Calculations on rhombohedral Ba3Lu4O9 (R3, #146) with r²SCAN yield an rms atomic displacement of barium per Cartesian direction at 298 K of 0.123 angstrom, an rms atomic displacement of lutetium per Cartesian direction at 298 K of 0.066 angstrom and an rms atomic displacement of oxygen per Cartesian direction at 298 K of 0.100 angstrom.